Computed values

W2CSi (P-6m2) by DFT-r2SCAN => calculated band gap 0.0 eV
ordered Mg0.75Zn0.25O (Pm-3m) by r2SCAN+D4 => energy relative to the P4/mmm structure -1.55 meV/atom